DFT-PBEsol gives monoclinic InScY6N8 [P2/m] a directionally averaged hole effective mass (harmonic mean) of 0.433 m_e.
SevenNet-0 (machine-learned potential) gives orthorhombic ZrHf3O8 [Cmmm] a ΔE_f of -3.5 eV per atom.